According to DFT-LDA, CGe2Si5 (P3m1) has a lowest optical phonon at the zone centre (negative if imaginary) of 74.46 cm⁻¹.

According to HSE06 hybrid DFT, ordered Sn$_{1.5}$Si$_{1.5}$Pb (Amm2) (under an applied pressure of 1 GPa) (remark: without LO-TO splitting) has a highest zone-center phonon frequency of 407 cm⁻¹.